Relaxed structures from a DFT study of N on O's site near the interface of monoclinic HfO2(001) on amorphous SiO2

They can include metastable forms and reference structures, such as a clean host or a free molecule. Learned potentials proposed many of the starting structures, and made any amorphous part.

A periodic cell (Hf50NO177Si39, charge +2, net moment 1 μB), relaxed in r2SCAN:
267
Lattice="11.4649 0 0 0.1224 11.5557 0 0 0 26.6217" pbc="T T T"
O 10.575 1.726 0.034
O 0.578 4.017 0.048
O 2.908 8.608 0.078
O 7.948 8.818 0.141
O 1.228 6.686 0.221
O 3.487 11.27 0.178
O 7.364 0.339 0.519
N 2.821 2.243 0.528
O 0.582 9.249 0.474
O 9.627 5.157 0.587
Hf 5.66 11.23 0.663
O 5.569 6.742 0.77
Hf 3.607 6.762 0.906
Hf 9.992 8.959 0.967
Hf 7.665 4.482 1.065
Hf 9.09 0.743 1.32
Hf 0.723 2.212 1.26
Hf 4.501 3.175 1.612
Hf 0.14 5.553 1.609
Hf 2.373 10.021 1.586
O 8.288 2.748 1.668
Hf 6.854 7.894 1.684
O 1.197 0.291 1.756
O 3.516 4.92 1.792
O 5.825 9.623 1.845
O 10.625 7.308 1.994
O 5.324 1.379 2.207
O 7.766 6.048 2.399
O 10.078 10.661 2.361
O 0.895 3.727 2.58
O 6.223 4.007 2.637
O 3.269 8.273 2.556
O 10.745 1.707 2.715
O 8.598 8.603 2.717
O 3.828 10.864 2.814
O 1.584 6.239 2.901
O 8.076 0.547 3.18
O 3.511 2.846 3.331
O 10.353 5.1 3.268
O 1.2 9.699 3.257
O 5.899 7.529 3.469
Hf 7.134 2.289 3.623
Hf 9.498 6.929 3.733
Hf 0.295 11.538 3.657
Hf 2.53 4.652 3.807
Hf 4.823 9.284 3.772
Hf 3.93 0.955 4.069
Hf 8.639 10.281 4.08
Hf 10.826 3.326 4.18
Hf 6.296 5.642 4.177
Hf 1.739 7.914 4.165
O 1.902 0.75 4.402
O 6.631 10.002 4.422
O 8.809 3.009 4.452
O 4.298 5.369 4.463
O 11.205 7.541 4.578
O 5.85 1.31 4.938
O 10.521 10.536 5.019
O 1.279 3.618 5.138
O 8.2 5.905 5.09
O 3.635 8.229 5.163
O 11.129 1.446 5.323
O 6.564 3.766 5.304
O 2.052 6.059 5.444
O 8.93 8.377 5.367
O 4.369 10.707 5.35
O 3.576 1.969 5.92
O 1.343 8.955 5.928
O 8.257 11.3 5.871
O 10.461 4.342 5.968
O 5.944 6.566 6.027
Hf 1.56 1.709 6.321
Hf 8.441 4.04 6.349
Hf 6.272 10.934 6.304
Hf 3.919 6.338 6.412
Hf 10.822 8.602 6.37
Hf 9.876 0.399 6.72
Hf 5.291 2.73 6.707
Hf 0.739 5.038 6.84
Hf 7.685 7.332 6.798
Hf 3.088 9.633 6.779
O 2.118 11.42 7.041
O 8.938 2.217 7.101
O 4.346 4.506 7.123
O 6.702 9.113 7.088
O 11.301 6.84 7.242
O 6.189 1.029 7.615
O 10.861 10.261 7.639
O 1.637 3.317 7.727
O 8.555 5.629 7.747
O 3.993 7.932 7.772
O 0.075 1.268 7.946
O 4.767 10.498 7.937
O 6.986 3.612 7.959
O 9.332 8.176 8.035
O 2.434 5.888 8.058
O 8.791 0.061 8.5
O 4.28 2.422 8.533
O 1.993 9.281 8.519
O 11.143 4.693 8.633
O 6.653 7.024 8.668
Hf 7.893 1.865 8.905
Hf 1.073 11.099 8.902
Hf 3.317 4.192 9.007
Hf 5.654 8.798 8.969
Hf 10.215 6.508 9.101
Hf 4.682 0.587 9.298
Hf 0.149 2.874 9.4
Hf 7.084 5.197 9.445
Hf 9.366 9.817 9.383
Hf 2.484 7.537 9.494
O 2.688 0.254 9.666
O 7.378 9.525 9.732
O 9.617 2.43 9.848
O 5.081 4.886 9.863
O 0.517 7.077 9.942
O 6.578 0.838 10.241
O 11.252 10.119 10.211
O 2.021 3.171 10.318
O 8.959 5.357 10.375
O 4.431 7.73 10.396
O 7.315 3.288 10.521
O 5.125 10.231 10.525
O 0.447 0.984 10.555
O 2.827 5.601 10.664
O 9.676 7.913 10.734
O 4.306 1.617 11.073
O 2.11 8.822 11.125
O 8.966 10.949 11.141
O 11.245 3.849 11.266
O 6.714 6.107 11.515
Hf 2.303 1.214 11.556
Hf 9.203 3.619 11.594
Hf 7.049 10.467 11.621
Hf 4.704 5.911 11.664
Hf 0.105 8.234 11.742
Hf 6.117 2.195 11.805
Hf 3.857 9.463 11.927
Hf 10.753 11.525 11.863
Hf 1.548 4.586 12.07
O 3.023 11.14 12.345
Hf 8.386 7.034 12.428
O 7.502 8.764 12.383
O 5.004 3.862 12.505
O 1.457 6.876 12.617
O 11.011 9.822 12.729
O 9.64 1.657 12.786
O 7.211 0.672 12.878
O 2.544 2.892 12.872
O 7.608 3.072 13.037
O 4.021 7.687 13.002
O 9.327 4.948 13.079
O 5.454 10.522 13.107
O 0.717 0.677 13.151
O 10.464 7.07 13.189
O 3.276 5.384 13.309
O 4.79 1.61 13.62
Si 8.255 1.71 13.65
Si 3.998 3.115 13.584
Si 2.722 6.887 13.627
O 0.445 4.768 13.667
Si 10.56 5.576 13.951
Si 5.058 0.066 14.275
O 1.642 9.872 14.289
O 8.043 6.948 14.395
Si 0.882 11.341 14.497
O 3.889 3.526 15.1
O 2.34 7.45 15.096
O 3.958 11.07 15.132
O 10.833 11.079 15.061
O 8.236 1.697 15.27
O 6.18 0.274 15.405
O 10.361 5.375 15.542
O 9.016 9.147 15.468
Si 1.647 8.848 15.566
O 1.569 0.476 15.741
Si 8.257 7.731 15.781
O 0.095 8.685 15.963
Si 10.38 9.814 15.987
Si 6.926 1.428 16.246
O 6.044 2.79 16.407
Si 2.938 11.181 16.365
Si 4.653 3.63 16.513
O 6.831 8.03 16.455
O 2.461 9.656 16.727
O 4.848 5.21 16.784
O 9.077 6.967 16.986
Si 10.272 5.88 17.075
O 0.217 6.546 17.514
O 10.201 10.343 17.486
O 3.457 0.383 17.631
O 3.626 3.029 17.597
O 4.619 7.786 17.644
O 7.233 0.867 17.729
Si 6.097 8.46 17.808
Si 4.279 6.22 17.926
O 6.243 10.056 17.946
O 2.702 6.039 18.111
O 10.03 4.728 18.234
Si 3.144 1.756 18.451
Si 1.26 6.37 18.729
O 1.564 1.78 18.759
Si 7.049 11.195 18.772
Si 10.076 10.617 19.057
O 6.683 7.866 19.215
O 5.069 5.778 19.272
O 10.795 0.39 19.41
O 8.487 10.749 19.389
O 1.331 7.717 19.603
Si 10.774 4.406 19.672
O 0.745 5.153 19.664
O 4.02 1.8 19.802
Si 0.408 1.494 19.862
O 10.748 9.401 19.904
O 5.936 0.01 20
O 11.021 2.852 20.01
Si 6.218 6.582 20.066
O 7.507 5.668 20.331
Si 0.722 8.912 20.468
O 1.82 10.117 20.455
Si 4.825 0.844 20.817
O 9.909 4.961 20.935
O 1.174 0.995 21.233
Si 8.415 5.03 21.492
O 5.543 6.935 21.522
Si 2.184 11.222 21.589
O 3.789 11.532 21.591
O 7.832 3.533 21.826
O 5.702 1.729 21.864
O 5.336 4.3 21.922
O 0.539 8.452 22.027
Si 6.355 3.11 22.339
Si 5.054 5.775 22.525
O 8.316 5.991 22.831
O 3.537 5.859 23.027
O 1.701 10.574 23.032
Si 0.751 9.277 23.394
O 5.921 5.848 23.913
O 6.512 3.03 23.98
O 10.783 9.712 24.003
Si 7.387 6.462 24.07
O 10.148 0.626 24.285
O 1.669 4.767 24.342
O 7.246 8.037 24.318
O 11.362 2.892 24.383
Si 3.201 5.194 24.466
O 8.264 10.361 24.488
O 1.359 8.329 24.574
O 3.858 1.182 24.729
O 4.065 3.816 24.741
O 10.62 5.345 24.791
Si 9.8 10.705 24.78
Si 11.175 1.5 25.126
Si 5.438 3.112 25.147
Si 0.343 4.292 25.057
Si 7.304 9.331 25.293
O 1.226 0.889 25.451
O 8.04 5.812 25.463
O 5.034 1.499 25.588
O 3.525 6.149 25.684
O 5.925 10.04 25.701
Si 9.639 6.07 25.833
Si 2.768 0.968 25.972
O 10.065 7.584 26.03
Si 1.407 8.162 26.171
O 9.926 10.727 26.413
O 6.003 3.652 26.592

A periodic cell (Hf50NO177Si39, charge +3), relaxed in r2SCAN:
267
Lattice="11.4649 0 0 0.1224 11.5557 0 0 0 26.6217" pbc="T T T"
O 10.616 1.708 0.05
O 0.521 4.043 0.07
O 2.927 8.57 0.09
O 7.963 8.803 0.131
O 1.247 6.665 0.232
O 3.521 11.208 0.205
O 7.395 0.322 0.536
O 0.601 9.224 0.487
N 2.82 2.262 0.559
O 9.596 5.163 0.606
Hf 5.682 11.218 0.626
O 5.592 6.71 0.794
Hf 3.621 6.726 0.906
Hf 10.007 8.944 0.952
Hf 7.624 4.475 1.073
Hf 0.828 2.213 1.229
Hf 9.131 0.75 1.313
Hf 4.39 3.103 1.54
Hf 0.134 5.535 1.597
Hf 2.388 10.013 1.577
O 8.272 2.737 1.665
Hf 6.858 7.901 1.672
O 1.168 0.229 1.775
O 3.521 4.917 1.844
O 5.81 9.615 1.843
O 10.628 7.302 2.007
O 5.363 1.389 2.26
O 7.774 6.063 2.414
O 10.088 10.649 2.376
O 0.908 3.723 2.583
O 6.243 4.025 2.648
O 3.278 8.255 2.581
O 10.766 1.7 2.722
O 8.598 8.608 2.716
O 1.569 6.235 2.924
O 3.818 10.855 2.857
O 8.095 0.545 3.194
O 10.354 5.088 3.281
O 1.221 9.676 3.306
O 3.529 2.842 3.381
O 5.915 7.528 3.485
Hf 7.098 2.273 3.572
Hf 0.302 11.516 3.627
Hf 9.492 6.915 3.707
Hf 2.539 4.635 3.79
Hf 4.815 9.266 3.765
Hf 3.935 0.952 4.055
Hf 10.82 3.294 4.136
Hf 6.299 5.625 4.127
Hf 8.643 10.281 4.054
Hf 1.739 7.894 4.164
O 1.903 0.751 4.415
O 8.795 3.008 4.44
O 6.627 10.013 4.419
O 4.298 5.39 4.471
O 11.199 7.541 4.592
O 5.847 1.284 4.971
O 10.522 10.501 5.041
O 1.268 3.583 5.146
O 8.19 5.885 5.09
O 3.634 8.207 5.188
O 11.117 1.424 5.327
O 6.541 3.747 5.299
O 8.909 8.353 5.367
O 4.353 10.667 5.386
O 2.043 6.021 5.462
O 8.26 11.276 5.887
O 3.577 1.918 5.974
O 10.454 4.319 5.976
O 5.947 6.536 6.048
O 1.358 8.877 6.029
Hf 1.558 1.683 6.291
Hf 8.435 4.028 6.293
Hf 10.81 8.592 6.347
Hf 6.273 10.929 6.277
Hf 3.933 6.323 6.373
Hf 9.878 0.391 6.685
Hf 5.302 2.707 6.674
Hf 0.72 5.006 6.795
Hf 7.678 7.32 6.76
Hf 3.104 9.611 6.787
O 2.063 11.355 7.042
O 8.931 2.209 7.094
O 4.31 4.472 7.111
O 6.67 9.089 7.085
O 11.279 6.808 7.244
O 6.195 1.017 7.631
O 1.639 3.312 7.734
O 8.545 5.629 7.746
O 10.869 10.255 7.67
O 3.984 7.901 7.798
O 0.069 1.271 7.945
O 6.981 3.615 7.945
O 9.331 8.181 8.023
O 4.761 10.492 7.957
O 2.421 5.882 8.066
O 8.805 0.079 8.499
O 4.34 2.434 8.579
O 11.157 4.686 8.669
O 6.649 7.028 8.703
O 2.084 9.29 8.74
Hf 7.892 1.869 8.872
Hf 5.658 8.792 8.944
Hf 1.066 11.09 8.888
Hf 3.308 4.141 8.951
Hf 10.207 6.495 9.056
Hf 4.695 0.576 9.274
Hf 9.367 9.837 9.323
Hf 0.14 2.844 9.37
Hf 7.086 5.181 9.39
Hf 2.461 7.421 9.431
O 2.682 0.347 9.583
O 7.385 9.583 9.681
O 5.045 4.921 9.848
O 9.61 2.433 9.866
O 0.471 7.148 9.965
O 6.587 0.85 10.25
O 2.04 3.084 10.309
O 11.261 10.066 10.255
O 8.944 5.353 10.357
O 0.44 0.952 10.538
O 7.293 3.302 10.509
O 4.352 7.754 10.461
O 5.166 10.228 10.523
O 2.743 5.559 10.664
O 9.553 7.945 10.719
O 4.316 1.517 11.137
O 8.983 10.983 11.109
O 11.267 3.749 11.32
Hf 2.312 1.138 11.514
O 6.682 6.081 11.543
O 2.074 8.465 11.544
Hf 9.197 3.654 11.576
Hf 4.699 5.888 11.632
Hf 7.088 10.532 11.557
Hf 11.308 8.381 11.701
Hf 6.121 2.216 11.79
Hf 10.604 0.068 11.879
Hf 1.602 4.428 11.988
Hf 4.078 9.443 12.014
O 2.86 10.888 12.07
O 7.358 8.777 12.328
Hf 8.283 7.07 12.424
O 4.935 3.847 12.503
O 1.628 7.448 12.522
O 9.639 1.689 12.832
O 10.895 9.929 12.781
O 7.21 0.713 12.881
O 2.532 2.818 12.904
O 7.613 3.119 13.024
O 9.415 5.004 13.037
O 0.757 0.675 13.147
O 4.172 7.694 13.132
O 5.442 10.572 13.107
O 3.17 5.472 13.215
O 10.387 7.236 13.183
O 0.6 5.287 13.435
Si 3.991 3.058 13.609
O 4.79 1.595 13.675
Si 8.24 1.758 13.672
Si 2.831 6.971 13.691
Si 10.592 5.737 13.888
Si 5.081 0.071 14.334
O 1.614 9.892 14.306
O 7.997 6.965 14.376
Si 0.875 11.365 14.52
O 3.87 3.601 15.076
O 2.295 7.461 15.113
O 3.957 11.038 15.121
O 10.836 11.124 15.112
O 8.207 1.747 15.285
O 6.21 0.255 15.441
O 9.006 9.157 15.426
O 10.491 5.411 15.461
Si 1.609 8.879 15.588
O 1.599 0.511 15.729
Si 8.25 7.744 15.768
O 11.527 8.704 15.965
Si 10.347 9.837 15.999
Si 6.915 1.447 16.283
O 5.993 2.785 16.387
Si 2.943 11.195 16.375
Si 4.622 3.659 16.514
O 6.846 8.041 16.471
O 2.44 9.678 16.737
O 4.839 5.233 16.777
O 9.104 6.935 16.905
Si 10.324 5.88 17.02
O 0.239 6.576 17.49
O 10.129 10.32 17.5
O 3.496 0.405 17.608
O 3.584 3.043 17.571
O 4.625 7.81 17.631
O 7.223 0.898 17.762
Si 6.105 8.478 17.824
Si 4.282 6.246 17.93
O 6.26 10.074 17.942
O 2.704 6.066 18.096
O 10.071 4.714 18.154
Si 3.147 1.765 18.451
O 1.569 1.741 18.746
Si 1.264 6.388 18.726
Si 7.039 11.21 18.802
Si 10.057 10.613 19.078
O 6.679 7.88 19.226
O 5.068 5.795 19.266
O 10.792 0.384 19.383
O 8.474 10.769 19.423
Si 10.775 4.402 19.625
O 0.743 5.158 19.631
O 1.326 7.732 19.597
O 4.035 1.826 19.786
Si 0.403 1.485 19.851
O 10.738 9.399 19.912
O 5.907 0.009 20.009
O 11.023 2.85 19.956
Si 6.213 6.591 20.078
O 7.497 5.668 20.317
Si 0.717 8.917 20.482
O 1.806 10.129 20.456
Si 4.812 0.865 20.829
O 9.892 4.956 20.869
O 1.149 1.001 21.231
Si 8.412 5.023 21.473
O 5.531 6.944 21.522
O 3.643 0.006 21.586
Si 2.165 11.232 21.598
O 7.834 3.529 21.816
O 5.697 1.742 21.865
O 5.349 4.313 21.927
O 0.548 8.444 22.032
Si 6.36 3.118 22.352
Si 5.051 5.784 22.535
O 8.326 5.984 22.808
O 3.534 5.866 23.037
O 1.69 10.573 23.033
Si 0.761 9.264 23.406
O 5.931 5.868 23.909
O 6.527 3.018 23.99
O 10.789 9.679 24.017
Si 7.405 6.464 24.052
O 10.206 0.608 24.294
O 7.29 8.044 24.287
O 11.428 2.859 24.403
O 1.66 4.791 24.367
Si 3.205 5.163 24.464
O 8.289 10.376 24.492
O 1.381 8.317 24.581
O 4.082 3.788 24.661
O 3.873 1.142 24.799
O 10.593 5.305 24.787
Si 9.829 10.701 24.785
Si 5.434 3.098 25.145
Si 0.339 4.28 25.07
Si 11.236 1.468 25.152
Si 7.335 9.324 25.275
O 8.037 5.816 25.449
O 1.261 0.84 25.521
O 5.058 1.491 25.632
O 3.563 6.082 25.705
O 5.952 10.022 25.688
Si 9.631 6.048 25.835
O 10.087 7.557 26.04
Si 2.803 0.985 26.084
Si 1.427 8.138 26.178
O 9.948 10.715 26.422
O 5.966 3.658 26.599

A periodic cell (Hf50NO177Si39, charge +2, net moment 1 μB), relaxed in r2SCAN:
267
Lattice="11.4649 0 0 0.1224 11.5557 0 0 0 26.6217" pbc="T T T"
O 10.462 1.814 0.025
O 6.06 3.857 0.001
O 0.58 4.105 0.024
O 2.927 8.525 0.098
O 7.955 8.815 0.114
O 1.167 6.707 0.184
O 7.386 0.331 0.519
O 0.637 9.308 0.472
O 9.65 5.206 0.598
Hf 5.655 11.296 0.579
N 2.633 1.827 0.813
O 5.504 6.758 0.862
Hf 10.008 8.997 0.95
Hf 3.546 6.667 0.96
Hf 7.674 4.496 1.103
Hf 0.629 2.381 1.193
Hf 9.082 0.766 1.329
Hf 4.53 3.004 1.517
Hf 2.517 9.978 1.53
Hf 0.131 5.628 1.605
O 1.844 0.799 1.653
O 8.314 2.752 1.7
O 3.497 4.755 1.7
Hf 6.828 7.935 1.661
O 5.813 9.658 1.808
O 10.648 7.373 2.01
O 5.427 1.367 2.35
O 7.767 6.084 2.417
O 10.138 10.687 2.363
O 0.847 3.804 2.569
O 6.221 3.996 2.649
O 3.302 8.323 2.558
O 10.859 1.639 2.696
O 8.596 8.651 2.697
O 1.713 6.286 2.8
O 3.876 10.89 2.797
O 8.12 0.567 3.208
O 1.245 9.831 3.158
O 3.54 2.827 3.324
O 10.364 5.157 3.293
O 5.948 7.578 3.497
Hf 7.108 2.296 3.641
Hf 2.577 4.624 3.741
Hf 9.485 6.975 3.729
Hf 4.858 9.315 3.768
Hf 0.258 11.535 3.764
Hf 3.935 0.968 4.082
Hf 6.31 5.657 4.148
Hf 1.756 7.955 4.134
Hf 8.632 10.302 4.079
Hf 10.828 3.36 4.186
O 1.897 0.72 4.431
O 8.828 3.024 4.449
O 4.304 5.409 4.408
O 6.648 10.052 4.418
O 11.226 7.597 4.545
O 5.86 1.318 5.004
O 10.527 10.556 5.048
O 1.302 3.625 5.111
O 8.211 5.926 5.093
O 3.635 8.249 5.144
O 11.121 1.466 5.343
O 6.575 3.779 5.303
O 2.046 6.089 5.389
O 8.947 8.395 5.362
O 4.382 10.712 5.355
O 3.578 1.977 5.931
O 1.348 9.018 5.874
O 8.271 11.297 5.894
O 10.479 4.35 5.964
O 5.946 6.561 6.021
Hf 1.572 1.719 6.326
Hf 8.447 4.052 6.342
Hf 6.278 10.959 6.317
Hf 3.921 6.352 6.377
Hf 10.838 8.61 6.368
Hf 5.301 2.739 6.713
Hf 9.871 0.42 6.756
Hf 0.767 5.052 6.817
Hf 7.685 7.337 6.791
Hf 3.099 9.647 6.769
O 8.94 2.234 7.113
O 4.334 4.513 7.093
O 6.701 9.117 7.074
O 2.131 11.434 7.056
O 11.317 6.851 7.22
O 6.2 1.037 7.643
O 10.864 10.266 7.645
O 1.645 3.331 7.717
O 8.566 5.635 7.744
O 3.998 7.94 7.752
O 4.772 10.508 7.937
O 0.084 1.275 7.956
O 6.987 3.624 7.959
O 2.437 5.901 8.03
O 9.341 8.178 8.027
O 8.802 0.077 8.524
O 4.287 2.434 8.537
O 1.986 9.278 8.496
O 11.157 4.704 8.616
O 6.663 7.031 8.661
Hf 7.891 1.88 8.917
Hf 1.082 11.104 8.906
Hf 3.32 4.202 8.992
Hf 5.66 8.804 8.959
Hf 10.221 6.509 9.09
Hf 4.689 0.595 9.305
Hf 0.154 2.889 9.399
Hf 7.091 5.206 9.445
Hf 9.375 9.814 9.387
Hf 2.489 7.542 9.479
O 2.696 0.253 9.672
O 7.383 9.532 9.723
O 9.624 2.444 9.849
O 5.086 4.895 9.848
O 0.523 7.083 9.927
O 11.261 10.121 10.213
O 6.585 0.842 10.251
O 2.028 3.177 10.31
O 8.968 5.364 10.375
O 4.436 7.734 10.381
O 7.319 3.295 10.525
O 5.132 10.234 10.52
O 0.453 0.99 10.56
O 2.831 5.607 10.646
O 9.684 7.919 10.725
O 4.311 1.618 11.076
O 2.117 8.826 11.108
O 8.975 10.941 11.147
O 11.252 3.858 11.262
O 6.719 6.108 11.507
Hf 2.306 1.216 11.56
Hf 9.21 3.621 11.598
Hf 7.055 10.465 11.62
Hf 4.709 5.913 11.651
Hf 0.113 8.235 11.733
Hf 6.124 2.193 11.812
Hf 3.862 9.465 11.918
Hf 10.761 11.524 11.867
Hf 1.556 4.591 12.063
O 3.023 11.138 12.343
Hf 8.395 7.032 12.426
O 7.504 8.758 12.375
O 5.01 3.863 12.498
O 1.466 6.876 12.601
O 11.018 9.816 12.725
O 9.646 1.657 12.784
O 7.219 0.667 12.878
O 2.551 2.895 12.87
O 7.615 3.067 13.044
O 4.025 7.688 12.99
O 9.339 4.943 13.085
O 5.455 10.521 13.099
O 0.721 0.671 13.16
O 10.473 7.067 13.181
O 3.284 5.385 13.295
O 4.797 1.609 13.618
Si 4.007 3.118 13.581
Si 2.728 6.886 13.616
Si 8.263 1.702 13.652
O 0.458 4.771 13.663
Si 10.572 5.577 13.955
Si 5.056 0.06 14.27
O 1.641 9.86 14.288
O 8.056 6.94 14.39
Si 0.881 11.329 14.504
O 3.911 3.53 15.096
O 2.34 7.437 15.086
O 3.95 11.072 15.119
O 10.827 11.061 15.056
O 8.243 1.674 15.271
O 6.181 0.251 15.398
O 10.382 5.376 15.547
O 9.003 9.135 15.486
Si 1.647 8.833 15.561
O 1.562 0.453 15.756
Si 8.256 7.709 15.787
O 0.094 8.669 15.956
Si 10.377 9.798 15.989
Si 6.933 1.395 16.247
O 6.056 2.76 16.411
Si 2.941 11.163 16.367
Si 4.669 3.607 16.516
O 6.82 7.96 16.459
O 2.471 9.633 16.72
O 4.859 5.184 16.803
O 9.085 6.953 16.989
Si 10.282 5.871 17.086
O 0.22 6.543 17.535
O 10.215 10.332 17.486
O 3.476 0.352 17.63
O 3.638 2.995 17.586
O 7.24 0.811 17.72
O 4.627 7.737 17.696
Si 6.122 8.377 17.839
Si 4.272 6.17 17.957
O 6.3 9.968 17.975
O 2.692 5.992 18.127
O 10.03 4.722 18.246
Si 3.172 1.727 18.454
O 1.593 1.756 18.759
Si 1.26 6.356 18.753
Si 7.074 11.144 18.776
Si 10.101 10.598 19.06
O 6.72 7.736 19.223
O 5.043 5.698 19.303
O 10.825 0.366 19.412
O 8.517 10.731 19.403
O 1.367 7.708 19.615
Si 10.761 4.386 19.689
O 0.716 5.164 19.703
O 4.062 1.776 19.795
Si 0.434 1.478 19.859
O 10.772 9.375 19.895
O 11.038 2.83 19.987
O 6.066 11.511 19.983
Si 6.223 6.467 20.086
O 7.472 5.499 20.361
Si 0.748 8.906 20.473
O 1.833 10.119 20.456
Si 4.857 0.807 20.812
O 9.881 4.874 20.969
O 1.199 0.998 21.233
O 5.572 6.836 21.546
Si 8.399 4.96 21.562
Si 2.208 11.225 21.588
O 3.813 11.504 21.575
O 5.76 1.652 21.859
O 5.309 4.192 22.022
O 0.557 8.46 22.033
O 7.823 3.503 22.05
Si 6.33 3.012 22.471
Si 5.076 5.695 22.569
O 8.331 6.02 22.826
O 1.723 10.588 23.031
O 3.569 5.842 23.073
Si 0.773 9.298 23.391
O 5.966 5.771 23.942
O 10.811 9.75 23.998
O 6.379 2.794 24.107
Si 7.397 6.465 24.071
O 10.081 0.663 24.274
O 1.668 4.798 24.318
O 7.195 8.038 24.298
O 11.412 2.876 24.406
O 3.292 1.306 24.518
Si 3.208 5.186 24.509
O 8.284 10.336 24.456
O 1.384 8.358 24.571
O 10.6 5.345 24.766
Si 9.802 10.723 24.762
O 4.054 3.831 24.868
Si 0.344 4.316 25.021
Si 11.117 1.497 25.146
Si 5.388 3.062 25.325
Si 7.313 9.329 25.266
O 8.066 5.868 25.471
O 1.058 0.772 25.613
O 3.493 6.167 25.715
O 5.958 10.088 25.663
Si 9.659 6.101 25.828
Si 2.693 0.848 25.952
O 10.105 7.614 26.027
O 4.908 1.752 26.235
Si 1.416 8.18 26.162
O 9.936 10.751 26.4
O 3.49 11.076 26.608
